Calculated properties

We ran ωB97M-V/C-PCM//B3LYP-D4 with no outer waters on the aqueous ligand-exchange step [TeO(C2H4NO2)(OH)4]⁻ + C2H5NO2 = [TeO2(C2H4NO2)2(OH)]⁻ + 2 H2O (ligand, in any protonation state: glycinate) (remark: not checked against measurements, and ωB97M-V/SMD's mean absolute error on binding constants is 9.3 log units) and found that its log10(Keq) at T = 25 °C is -6.4.

We ran ωB97M-V/SMD//B3LYP-D4 with 12 explicit outer waters on the substitution step from [Ge(C2H3O2)(OH)4]⁻ to [Ge(C2H3O2)2(OH)3]⁻ in water (C2H4O2 consumed, H2O released) (ligand, in any protonation state: acetate) (remark: not checked against measurements, and ωB97M-V/SMD's mean absolute error on binding constants is 2.5 log units) and found that its log10(Keq) at T = 25 °C is 1.0 and its ΔG° of reaction at 25 °C is -5.8 kJ/mol.

We ran LC-ωPBE-D3(BJ)/SMD//B3LYP-D4 with no outer waters on [Hf(C3H2O4)(OH)4]²⁻(aq) + C3H4O4(aq) ⇌ [Hf(C3H2O4)2(OH)2]²⁻(aq) + 2 H2O (ligand, in any protonation state: malonate) (remark: not checked against measurements, and ωB97M-V/SMD's mean absolute error on binding constants is 9.3 log units) and found that its log10(Keq) at T = 25 °C is 15.9.

When the association of [MoO3(OH)]⁻ with C4H6O5 in aqueous solution, yielding [MoO2(C4H4O5)(OH)(H2O)]⁻ (ligand, in any protonation state: L-malate) is calculated with ωB97M-V/C-PCM//B3LYP-D4 with no outer waters (remark: not checked against measurements, and ωB97M-V/SMD's mean absolute error on binding constants is 9.3 log units), the log10(Keq) at T = 25 °C is 5.0.

When the aqueous equilibrium [Ru(OH)4(H2O)2] + HSO4⁻ + H⁺ ⇌ [RuO(SO4)(H2O)4] + H2O (ligand, in any protonation state: sulfate) is calculated with PBE0-D3(BJ)/SMD//B3LYP-D4 with no outer waters and a literature proton hydration energy (remark: not checked against measurements, and ωB97M-V/SMD's mean absolute error on binding constants is 9.3 log units), the log10(Keq) at T = 25 °C is 8.9.

We ran ωB97M-V/SMD//B3LYP-D4 with no outer waters on the ligand exchange [Zr(OH)4(H2O)2] + C4H4O4 → [Zr(C4H2O4)(OH)2(H2O)2] + 2 H2O in water (ligand, in any protonation state: maleate) (remark: not checked against measurements, and ωB97M-V/SMD's mean absolute error on binding constants is 9.3 log units) and found that its log10(Keq) at T = 25 °C is 8.8 and its ΔG° of reaction at 25 °C is -50.4 kJ/mol.

We ran ωB97M-V/SMD//B3LYP-D4 with 12 explicit outer waters on [Hf(OH)2(H2O)6]²⁺(aq) + C2H6O2(aq) ⇌ [Hf(C2H5O2)(OH)(H2O)6]²⁺(aq) + H2O (ligand, in any protonation state: ethylene glycol) (remark: not checked against measurements, and ωB97M-V/SMD's mean absolute error on binding constants is 2.5 log units) and found that its log10(Keq) at T = 25 °C is 0.8 and its ΔG° of reaction at 25 °C is -4.5 kJ/mol.

We ran r²SCAN-D4/SMD//B3LYP-D4 with no outer waters on the aqueous equilibrium [Zr(OH)2(H2O)6]²⁺ + C6H5NO2 ⇌ [Zr(C6H4NO2)(OH)(H2O)5]²⁺ + 2 H2O (ligand, in any protonation state: picolinate) (remark: not checked against measurements, and ωB97M-V/SMD's mean absolute error on binding constants is 9.3 log units) and found that its log10(Keq) at T = 25 °C is 4.3.

We ran ωB97M-V/C-PCM//B3LYP-D4 with no outer waters on the aqueous ligand exchange reaction [TiO(OH)4]²⁻ + C6H6O → [TiO(C6H5O)(OH)3]²⁻ + H2O (ligand, in any protonation state: phenolate) (remark: not checked against measurements, and ωB97M-V/SMD's mean absolute error on binding constants is 9.3 log units) and found that its log10(Keq) at T = 25 °C is 3.9.

When aqueous-phase ligand substitution ([VO(C2H5NO2)(OH)2(H2O)2]⁺ + C2H5NO2 → [VO2(C2H5NO2)2(H2O)]⁺ + 2 H2O) (ligand, in any protonation state: glycinate) is calculated with DLPNO-CCSD(T)/CBS//B3LYP-D4 plus ωB97M-V/SMD solvation with no outer waters (remark: not checked against measurements, and ωB97M-V/SMD's mean absolute error on binding constants is 9.3 log units), the log10(Keq) at T = 25 °C is 9.9.

We ran ωB97M-V/SMD//B3LYP-D4 with 12 explicit outer waters on the ligand-exchange equilibrium [WO(OH)3(H2O)2] + H4SiO4 ⇌ [WO(H3SiO4)(OH)2(H2O)2] + H2O in water (ligand, in any protonation state: silicate) (remark: not checked against measurements, and ωB97M-V/SMD's mean absolute error on binding constants is 2.5 log units) and found that its log10(Keq) at T = 25 °C is 1.3 and its ΔG° of reaction at 25 °C is -7.6 kJ/mol.

When the ligand-exchange equilibrium [Zr(OH)4(H2O)2] + C8H6O4 ⇌ [Zr(C8H4O4)(OH)2(H2O)3] + H2O in water (ligand, in any protonation state: phthalate) is calculated with ωB97M-V/C-PCM//B3LYP-D4 with no outer waters (remark: not checked against measurements, and ωB97M-V/SMD's mean absolute error on binding constants is 9.3 log units), the log10(Keq) at T = 25 °C is 7.4.

When the complexation reaction [TeF3(OH)] + HF → [TeF4(H2O)] in water is calculated with DLPNO-CCSD(T)/CBS//B3LYP-D4 plus ωB97M-V/SMD solvation with no outer waters (remark: not checked against measurements, and ωB97M-V/SMD's mean absolute error on binding constants is 9.3 log units), the log10(Keq) at T = 25 °C is -0.9.

When the complexation reaction [ReO3(OH)(H2O)] + C2H2O4 → [ReO3(C2HO4)(H2O)2] in water (ligand, in any protonation state: oxalate) is calculated with r²SCAN-D4/SMD//B3LYP-D4 with 12 explicit outer waters (remark: not checked against measurements, and ωB97M-V/SMD's mean absolute error on binding constants is 2.5 log units; a species may have a lower form), the log10(Keq) at T = 25 °C is -1.5.

We ran ωB97M-V/SMD//B3LYP-D4 with 12 explicit outer waters plus a DLPNO-CCSD(T) correction found without them on the aqueous equilibrium [TaO(OH)4(H2O)]⁻ + C2H4O3 ⇌ [Ta(C2H2O3)(OH)4]⁻ + 2 H2O (ligand, in any protonation state: glycolate) (remark: not checked against measurements, and ωB97M-V/SMD's mean absolute error on binding constants is 2.5 log units) and found that its log10(Keq) at T = 25 °C is 6.8.

When [TiO(C2H4O2)(H2O)4]²⁺(aq) + C2H4O2(aq) ⇌ [TiO(C2H4O2)2(H2O)3]²⁺(aq) + H2O (ligand, in any protonation state: acetate) is calculated with ωB97M-V/SMD//B3LYP-D4 with no outer waters (remark: not checked against measurements, and ωB97M-V/SMD's mean absolute error on binding constants is 9.3 log units), the log10(Keq) at T = 25 °C is -3.2 and the ΔG° of reaction at 25 °C is 18.2 kJ/mol.

When the aqueous equilibrium [MoO(OH)3(H2O)] + NO3⁻ + H⁺ ⇌ [MoO(NO3)(OH)2(H2O)2] (ligand, in any protonation state: nitrate) is calculated with r²SCAN-D4/SMD//B3LYP-D4 with no outer waters and a literature proton hydration energy (remark: not checked against measurements, and ωB97M-V/SMD's mean absolute error on binding constants is 9.3 log units), the log10(Keq) at T = 25 °C is 0.1.

When the ligand-exchange equilibrium [Hf(OH)4(H2O)2] + C6H6O ⇌ [Hf(C6H5O)(OH)3(H2O)2] + H2O in water (ligand, in any protonation state: phenolate) is calculated with ωB97M-V/SMD//B3LYP-D4 with 12 explicit outer waters (remark: not checked against measurements, and ωB97M-V/SMD's mean absolute error on binding constants is 2.5 log units), the log10(Keq) at T = 25 °C is 2.2 and the ΔG° of reaction at 25 °C is -12.4 kJ/mol.

When the aqueous equilibrium [TiO(H2O)5]²⁺ + C2H5NO2 ⇌ [Ti(C2H4NO2)(OH)(H2O)3]²⁺ + 2 H2O (ligand, in any protonation state: acetohydroxamate) is calculated with ωB97M-V/C-PCM//B3LYP-D4 with no outer waters (remark: not checked against measurements, and ωB97M-V/SMD's mean absolute error on binding constants is 9.3 log units), the log10(Keq) at T = 25 °C is 4.8.

We ran ωB97M-V/C-PCM//B3LYP-D4 with no outer waters on the aqueous equilibrium [ReO3(OH)(H2O)] + C4H6O6 ⇌ [ReO3(C4H5O6)(H2O)] + H2O (ligand, in any protonation state: L-tartrate) (remark: not checked against measurements, and ωB97M-V/SMD's mean absolute error on binding constants is 9.3 log units) and found that its log10(Keq) at T = 25 °C is -1.4.

When the substitution step from [Ge(C6H4O2)(OH)3]⁻ to [Ge(C6H4O2)2(OH)(H2O)]⁻ in water (C6H6O2 consumed, H2O released) (ligand, in any protonation state: catecholate) is calculated with PBE0-D3(BJ)/SMD//B3LYP-D4 with 12 explicit outer waters (remark: not checked against measurements, and ωB97M-V/SMD's mean absolute error on binding constants is 2.5 log units), the log10(Keq) at T = 25 °C is 7.2.

When the ligand-exchange equilibrium [Sb(C2H3O2)(OH)2(H2O)] + C2H4O2 ⇌ [Sb(C2H3O2)2(OH)(H2O)] + H2O in water (ligand, in any protonation state: acetate) is calculated with LC-ωPBE-D3(BJ)/SMD//B3LYP-D4 with no outer waters (remark: not checked against measurements, and ωB97M-V/SMD's mean absolute error on binding constants is 9.3 log units), the log10(Keq) at T = 25 °C is -2.1.